## reaction RuCp2(g) + 8/3 HCHO(g) → Ru(s) + 5 C2H2(g) + 8/3 CO(g) + 8/3 H2(g)
ωB97M(2) with measured sublimation enthalpies results
remark: the same calculation in ωB97M-V missed its lab check
reaction enthalpy at 298 K: 10.21 eV

## reaction Rh(C2H4)2(acac)(g) + 43/6 O3(g) → Rh(s) + 7 CO2(g) + 2 CO(g) + 15/2 H2O(g), acac: acetylacetonate
ωB97M-V with measured sublimation enthalpies results
remark: this method missed its lab check
reaction enthalpy at 298 K: -59.77 eV

## the reaction WOF4(g) + CH3OH(g) → W(s) + CO2(g) + 4 HF(g)
ωB97M-V with measured sublimation enthalpies results
remark: this method missed its lab check
reaction enthalpy at 298 K: 1.83 eV

## reaction Cu(hfac)(vtms)(g) + Al(CH3)3(g) → Cu(s) + Al(hfac)(CH3)2(g) + vtms(g) + CH3(g), hfac: hexafluoroacetylacetonate, vtms: vinyltrimethylsilane, SiC5H12
ωB97M-V with measured sublimation enthalpies results
remark: this method missed its lab check
reaction enthalpy at 298 K: -0.35 eV

## reaction TiI4(g) + 4 SiH2Cl2(g) → TiSi2(s) + SiCl2(g) + SiI2(g) + 6 HCl(g) + 2 HI(g)
ωB97M(2) with measured sublimation enthalpies and rev-vdW-DF2's formation energy of the solid results
remark: the same calculation in ωB97M-V missed its lab check
reaction enthalpy at 298 K: 8.48 eV